DFT results

r2SCAN+rVV10 gives CoCp(CO)2 adsorbed on bare Co(0001) (coverage 1.19 per nm², intact) a net charge of the adsorbed species by Bader partitioning of -1.07 e, a ΔΦ of -0.94 eV and a magnitude of the net Hirshfeld spin moment on the adsorbate of 0.05 Bohr magnetons.
r2SCAN ΔSCF on r2SCAN+rVV10 geometries gives an N atom (in a molecule with no bond to the surface; bonded to 2 C; accepting an H bond from O) of intact adsorbed pyridine on (101) face of alpha-cristobalite SiO$_{2}$ carrying 4.9 hydroxyls per square nanometre as single silanols (coverage = 0.61/nm2) (remark: not checked against measurements) a core-level N 1s binding-energy shift (relative to N bonded to 2 C in gaseous pyridine) of 0.47 eV, an initial-state part of the N 1s shift (relative to N bonded to 2 C in gaseous pyridine) of 1.30 eV and a final-state (screening) part of the N 1s shift (relative to N bonded to 2 C in gaseous pyridine) of -0.83 eV.
ωB97X-D3(BJ) gives gaseous GaCpCl2⁺ (doublet, rearranged, cation of: dichloro(cyclopentadienyl)gallium) a Hirshfeld charge on Ga of 0.57 e, a Hirshfeld charge q(Cl) per atom of -0.12 e, a Ga Hirshfeld spin population of 0.02 and a per-atom Cl Hirshfeld spin population of 0.01.
PBE0-D3(BJ)//ωB97X-D3(BJ) predicts that the gas-phase ion-pair formation e⁻ + AsHMe2 → AsHMe⁺ + CH3⁻ + e⁻ (remark: not checked against measurements) has a 0 K thermochemical threshold energy of 11.29 eV.
ωB97M-V/SMD//B3LYP-D4 predicts that the transition state in the aqueous oxidation of the Ge-H bond of Ge(GeH3)3-H (a cluster model of germanium) by peracetic acid (3 further explicit waters, etchant at 1 mol/L, one-step oxidation; at this point: Ge-O forms, H-O forms, Ge-H breaks and O-O breaks) (remark: probably too high, as this functional overestimates saddles with a long O-O bond) has a Wiberg bond index of the Ge–H bond to the leaving group of 0.69, an intrinsic atomic orbital partial charge on the central germanium atom of 0.06 e, a q$_{IAO}$(leaving H) of 0.02 e and a Wiberg index for the partially formed Ge-O bond of 0.10.
r²SCAN predicts that a regular Si-Si bond with added 2 H near the interface of nitrided SiO2 on Si(001) (1.2 Å into the Si from interface 1) (remark: one site in one model; not checked against measurements) has a binding energy (positive if bound) relative to 2 separate atoms of interstitial H 8.6 Å into the Si (Fermi level at the VBM of Si) of 2.36 eV, a binding energy (positive if bound) relative to 2 separate atoms of interstitial H 8.6 Å into the Si (Fermi level at mid-gap of Si) of 3.11 eV and a binding energy (positive if bound) relative to 2 separate atoms of interstitial H 8.6 Å into the Si (Fermi level at the CBM of Si) of 3.12 eV.
ωB97X-D3(BJ) predicts that gaseous GeO2⁺ (doublet, cation of: germanium dioxide) has a harmonic vibrational frequency of mode 1 of 4 (ascending order) of 170 cm⁻¹, a harmonic vibrational frequency of mode 2 of 4 (ascending order) of 185 cm⁻¹, a harmonic vibrational frequency of mode 3 of 4 (ascending order) of 729 cm⁻¹ and a harmonic vibrational frequency of mode 4 of 4 (ascending order) of 1074 cm⁻¹.
HSE06 on r2SCAN geometries predicts that an O atom (bonded to 1 In and 3 Zn at 2.00 to 2.20 Å) in InGaZnO$_{4}$ (amorphous, low density, 4.75 g/cm³) (undefected host, quenched structure no. 3) (remark: such values missed their lab check; a learned potential made the glass) has a ¹⁷O NMR quadrupolar coupling parameter C_Q of 4.73 MHz.
r2SCAN+rVV10 gives monoclinic (P21/c) Hf0.5Zr0.5O2 with N on 1.56% of the anion sites and F on 1.56% of the anion sites (stress-free, one quasi-random Hf16Zr16O62NF cell) a CN_eff(Hf) of 6.7, a mean bond distance of Hf to its bonded neighbours of 2.130 Å, a CN_eff(Zr) of 6.7, a mean bond distance of Zr to its bonded neighbours of 2.140 Å, a CN_eff(O) of 3.4 and a mean bond distance of O to its bonded neighbours of 2.135 Å.
ωB97M-V//ωB97X-D3(BJ) predicts that gaseous Ge(OEt)3⁺ (cation of: triethoxogermanium) has a spin multiplicity of the lowest electronic state of 1.
r2SCAN+rVV10 gives the reaction Si-O + HCl → Si-Cl + H-O of one molecule with one Si-O bond in Si$_{42}$C$_{10}$O$_{64}$ model of amorphous silicon oxycarbide containing 9 at.% carbon and no hydrogen (single typical site: bond length 1.67 Å, Si under attack with 3 O and 1 C neighbors, departing O with 2 Si neighbors and a bond angle of 131°) (remark: this method missed its lab check on reaction energies; the glass is a bond-switching model) a ΔE$_{rxn}$ (vs. free molecule + empty glass, negative = favourable) of 0.45 eV.
scalar-relativistic Hartree-Fock predicts that the Li–Xe pair (neutral atoms, isolated) (lowest electronic state found, relative to the separated-atom limit) (remark: not checked against measurements) has a pair interaction energy at an interatomic distance of 0.1 Å of 10761.2 eV, a pair interaction energy at an interatomic distance of 0.125 Å of 7451.3 eV, a pair interaction energy at an interatomic distance of 0.15 Å of 5455.8 eV, a pair interaction energy at an interatomic distance of 0.2 Å of 3241.5 eV, a pair interaction energy at an interatomic distance of 0.25 Å of 2060.2 eV and a pair interaction energy at an interatomic distance of 0.3 Å of 1370.5 eV.
r2SCAN on HSE06 geometries predicts that Fe replacing Al ($\mathrm{Fe_{Al}}$) in α-Al$_{2}$O$_{3}$ (space group R$\bar{3}$c) (spin-1 center in the +1 charge state, symmetry close to C1) has a total spin population on the Al atoms of 0.02 electrons, a total spin population on the Fe atoms of 1.84 electrons and a total spin population on the O atoms of 0.14 electrons.
RPBE on rescaled r2SCAN geometries predicts that a pair of substitutional aluminum (replacing iridium) and interstitial hydrogen atoms in Ir (space group Fm$\bar{3}$m) (4.30 Å pair in a 108-site cell, 1 host atom common to both first shells, H–Ir coordination number 6) (remark: not checked against measurements) has an E$_{b}$ (positive if bound) of 0.022 eV.
rev-vdW-DF2//r2SCAN+rVV10 predicts that the ligand transfer O* + Hacac → O-H* + acac*, which hands acac to a top Mg atom (originally bonded to 5 O) on clean MgO(100) (1.41 nm² surface cell) (remark: not checked against measurements) has an E$_{ads}$ before reaction (negative = bound) of -0.75 eV and a reaction energy referenced to the separated reactants of -1.09 eV.
ωB97M-V//ωB97X-D3(BJ) gives gaseous GeBrI2 (name: bromodiiodogermyl radical) a ΔE for cation relaxation from the neutral equilibrium structure of -0.87 eV and an anion relaxation energy (E$_{relaxed}$ − E$_{neutral}$ geometry) of -0.80 eV.
RPBE//r2SCAN+rVV10 gives the etch step HCl(g) → Cl (on 1 Hf) + H (on 1 O) (HCl splitting its H-Cl bond, starting over Hf and O) on fluorinated monoclinic HfO2(001), with 7.6 bridging F per nm² (1.06 nm² surface cell) (remark: not checked against measurements; the surface is metastable, as it has a lower form) a reaction energy referenced to the separated reactants of -0.61 eV.
ωB97M-V//ωB97X-D3(BJ) predicts that the dissociation of gaseous CoOF$_{2}$⁺ into CoF$_{2}$ and O⁺ (remark: not checked against measurements; unsure, as CCSD(T) disagrees; spin-contaminated; lacks the spin-orbit correction) has a dissociation energy at 0 K of 3.46 eV.
r2SCAN+rVV10 gives the reaction Si-Si + HF → Si-F + H-Si of one molecule with one Si-Si bond in amorphous SiOₓ with x = 1.75 (modelled as Si40O70) (at one 2.29 Å bond picked for a low transition state, with the attacked Si bonded to 3 O and 1 Si, and the leaving Si to 3 O and 1 Si at angles of 100°, 109° and 120° to the bond) (remark: the glass is a bond-switching model; other bonds change too) a change in zero-point energy from the isolated gas molecule and empty glass to the transition state of -0.03 eV.
B2GP-PLYP-D3(BJ)//ωB97X-D3(BJ) predicts that gaseous Mn(EtCp) (name: (ethylcyclopentadienyl)manganese) (remark: not checked against measurements) has a vertical electron affinity of 0.43 eV, an adiabatic electron affinity (AEA) of 0.79 eV and a vertical detachment energy of the anion of 1.24 eV.
scalar-relativistic ωB97M-V gives the P–Pt pair (neutral atoms, isolated) (lowest electronic state found, relative to the separated-atom limit) (remark: not checked against measurements; lacks spin-orbit coupling, which matters here) a pair interaction energy at an interatomic distance of 1 Å of 123.9 eV, a pair interaction energy at an interatomic distance of 1.1 Å of 75.63 eV, a pair interaction energy at an interatomic distance of 1.2 Å of 45.48 eV, a pair interaction energy at an interatomic distance of 1.3 Å of 26.44 eV, a pair interaction energy at an interatomic distance of 1.4 Å of 14.38 eV and a pair interaction energy at an interatomic distance of 1.5 Å of 6.726 eV.
ωB97X-D3(BJ) gives the gas-phase reaction Si(CH3)3(N(CH3)2) + cyclo[OSiH2OSiH2OSiH2] → Si(CH3)3(OSiH2OSiH2OSiH2N(CH3)2) (second reactant: a molecular model of a siloxane ring of three Si; surface modeled: silica) a change in entropy from reactants to products at 298 K and 1 bar of -156.9 J/(mol K) and a ΔZPVE from reactants to products of 3.8 kJ mol⁻¹.
r2SCAN-D4/SMD//B3LYP-D4 with no outer waters predicts that the aqueous conversion of [Zr(C2O4)(OH)2(H2O)3] (pentagonal bipyramidal, singlet, ligand bound by 2 carboxyl O) to [Zr(C2O4)(OH)2(H2O)4] (dodecahedral, singlet, ligand bound by 2 carboxyl O) (balanced by liquid water; ligand, in any protonation state: oxalate) (remark: not checked against measurements) has a standard Gibbs free energy change at 25 °C of 19.5 kJ mol⁻¹.
harmonic transition-state theory on r2SCAN+rVV10//rev-vdW-DF2 gives the step in which adsorbed CHC(O)O and adsorbed O react to give adsorbed CC(O)O and adsorbed OH on Ru(10$\bar{1}$5) (remark: the same calculation in rev-vdW-DF2 missed its lab check on barriers) a log10 of the forward reaction rate per site in s⁻¹ at unit coverages and 200 °C of -5.0, a log10 of the forward reaction rate per site in s⁻¹ at unit coverages and 300 °C of -1.8, a log10 of the forward reaction rate per site in s⁻¹ at unit coverages and 400 °C of 0.5 and a common logarithm of the rate constant of the back reaction in s⁻¹ per site, at 300 °C and unit coverages of -4.1.